Computed values

formula & symmetry & functional & ΔE$_f$ [eV atom⁻¹] \\
\hline
Ga$_2$ScAlO$_6$ & R3 & MACE-MPA-0 (machine-learned potential) & -2.67 \\
L11 PtCu & R-3m & r2SCAN meta-GGA & -0.19 \\